Formula	Symmetry	Method	Remark	Result
orthorhombic MgFe<sub>2</sub>F<sub>6</sub>	Pnnm, #58	r²SCAN+U	has imaginary modes	largest imaginary phonon frequency -208 cm^-1; max. phonon frequency 556 cm^-1; highest Γ-point LO phonon wavenumber 556 cm^-1
Gd3CuO6	P-1	r2SCAN	has imaginary modes	largest imaginary phonon frequency -34 cm^-1; max. phonon frequency 653 cm^-1; highest Γ-point LO phonon wavenumber 649 cm^-1
Ba3In2TeO9	P-3m1	r2SCAN	has imaginary modes	largest imaginary phonon frequency -55 cm^-1; max. phonon frequency 752 cm^-1
rhombohedral LiZr<sub>2</sub>(PO<sub>4</sub>)<sub>3</sub>	R-3c, #167	r2SCAN	has imaginary modes	largest imaginary phonon frequency -112 cm^-1; max. phonon frequency 1244 cm^-1; highest Γ-point LO phonon wavenumber 1244 cm^-1
La2Rh2Ga	Cmce	r2SCAN	has imaginary modes	largest imaginary phonon frequency -16 cm^-1; max. phonon frequency 235 cm^-1
Sr3Fe2TeO9	P-3c1	r²SCAN+U	has imaginary modes	largest imaginary phonon frequency -31 cm^-1; max. phonon frequency 766 cm^-1; highest Γ-point LO phonon wavenumber 766 cm^-1
tetragonal Ru<sub>2</sub>Ge<sub>3</sub>	P-4c2, #116	r2SCAN	has imaginary modes	largest imaginary phonon frequency -17 cm^-1; max. phonon frequency 351 cm^-1; highest Γ-point LO phonon wavenumber 351 cm^-1
Rb2SnI6	Fm-3m	r²SCAN+rVV10	has imaginary modes	largest imaginary phonon frequency -26 cm^-1
glaserite-type K<sub>3</sub>ErV<sub>2</sub>O<sub>8</sub>	P-3m1, #164	r2SCAN	has imaginary modes	largest imaginary phonon frequency -49 cm^-1; max. phonon frequency 1012 cm^-1; highest Γ-point LO phonon wavenumber 1011 cm^-1
monoclinic Pb<sub>2</sub>ZrTiO<sub>6</sub>	Cm, #8	r2SCAN	has imaginary modes	largest imaginary phonon frequency -31 cm^-1; max. phonon frequency 813 cm^-1; highest Γ-point LO phonon wavenumber 722 cm^-1
orthorhombic KMoO<sub>2</sub>(PO<sub>4</sub>)	Fddd, #70	r2SCAN	has imaginary modes	largest imaginary phonon frequency -22 cm^-1; max. phonon frequency 1202 cm^-1; highest Γ-point LO phonon wavenumber 1202 cm^-1
La3YZr4O14	R-3m	r2SCAN	has imaginary modes	largest imaginary phonon frequency -80 cm^-1; max. phonon frequency 759 cm^-1
tetragonal (NH<sub>4</sub>)<sub>2</sub>CuCl<sub>4</sub>·2H<sub>2</sub>O	P4<sub>2</sub>/mnm, #136	r²SCAN+rVV10	has imaginary modes	largest imaginary phonon frequency -37 cm^-1; max. phonon frequency 3392 cm^-1; highest Γ-point LO phonon wavenumber 3388 cm^-1
Rb4As2S5	Cm	r²SCAN+rVV10	has imaginary modes	largest imaginary phonon frequency -27 cm^-1; max. phonon frequency 404 cm^-1; highest Γ-point LO phonon wavenumber 404 cm^-1
hexagonal ZrRuSi	P-62m, #189	r2SCAN	has imaginary modes	largest imaginary phonon frequency -86 cm^-1; max. phonon frequency 403 cm^-1
InNbF6	R-3	r2SCAN	has imaginary modes	largest imaginary phonon frequency -23 cm^-1; max. phonon frequency 695 cm^-1; highest Γ-point LO phonon wavenumber 695 cm^-1
orthorhombic Cs<sub>3</sub>FeSe<sub>3</sub>	Cmce, #64	r²SCAN+rVV10	has imaginary modes	largest imaginary phonon frequency -9 cm^-1; max. phonon frequency 280 cm^-1; highest Γ-point LO phonon wavenumber 280 cm^-1
monoclinic BaLaMnTe<sub>4</sub>	P2<sub>1</sub>/m, #11	r²SCAN+rVV10	has imaginary modes	largest imaginary phonon frequency -8 cm^-1
Ag2RuF6	No. 136	r2SCAN	has imaginary modes	largest imaginary phonon frequency -40 cm^-1; max. phonon frequency 610 cm^-1; highest Γ-point LO phonon wavenumber 609 cm^-1
rhombohedral SrSiF<sub>6</sub>	R-3, #148	r2SCAN	has imaginary modes	largest imaginary phonon frequency -30 cm^-1; max. phonon frequency 832 cm^-1; highest Γ-point LO phonon wavenumber 832 cm^-1
Bi2ZrO5	Pnma	r2SCAN	has imaginary modes	largest imaginary phonon frequency -19 cm^-1; max. phonon frequency 636 cm^-1; highest Γ-point LO phonon wavenumber 636 cm^-1
rhombohedral Cs<sub>3</sub>Y<sub>2</sub>(NH<sub>2</sub>)<sub>9</sub>	R-3c, #167	r2SCAN	has imaginary modes	largest imaginary phonon frequency -225 cm^-1; max. phonon frequency 3555 cm^-1
orthorhombic CaBi<sub>2</sub>F<sub>11</sub>	Ibam, #72	r2SCAN	has imaginary modes	largest imaginary phonon frequency -175 cm^-1
Al(SO4)(OH)	C2/c	r2SCAN	has imaginary modes	largest imaginary phonon frequency -71 cm^-1; max. phonon frequency 3755 cm^-1; highest Γ-point LO phonon wavenumber 3755 cm^-1
hexagonal Pb<sub>7</sub>Br<sub>2</sub>F<sub>12</sub>	P-6, #174	r2SCAN	has imaginary modes	largest imaginary phonon frequency -48 cm^-1; max. phonon frequency 356 cm^-1
orthorhombic AuInGeS<sub>3</sub>	Cmcm, #63	r2SCAN	has imaginary modes	largest imaginary phonon frequency -57 cm^-1; max. phonon frequency 351 cm^-1; highest Γ-point LO phonon wavenumber 351 cm^-1
CaFeN3	Cmcm	r2SCAN	has imaginary modes	largest imaginary phonon frequency -165 cm^-1
hexagonal Nb<sub>5</sub>Si<sub>3</sub>	-	r2SCAN	has imaginary modes	largest imaginary phonon frequency -50 cm^-1; max. phonon frequency 437 cm^-1
monoclinic Mn<sub>2</sub>SiF<sub>8</sub>	C2/m, #12	r²SCAN+U	has imaginary modes	largest imaginary phonon frequency -37 cm^-1; max. phonon frequency 887 cm^-1; highest Γ-point LO phonon wavenumber 886 cm^-1
orthorhombic MoN	Pnma, #62	r2SCAN	has imaginary modes	largest imaginary phonon frequency -111 cm^-1; max. phonon frequency 648 cm^-1
tetragonal RbCaFe<sub>4</sub>As<sub>4</sub>	P4/mmm, #123	r2SCAN	has imaginary modes	largest imaginary phonon frequency -53 cm^-1; max. phonon frequency 282 cm^-1
monoclinic BaAg<sub>2</sub>CuF<sub>6</sub>	P2<sub>1</sub>/c, #14	r2SCAN	has imaginary modes	largest imaginary phonon frequency -53 cm^-1; max. phonon frequency 505 cm^-1; highest Γ-point LO phonon wavenumber 505 cm^-1